First-principles data

HfTiZnN (P2/c, #13), 2/2 superlattice | DFT (r2SCAN) | Ti–neighbour distance averaged over the 3 closest atoms: 2.110 angstrom | Hf–neighbour distance averaged over the 3 closest atoms: 2.207 angstrom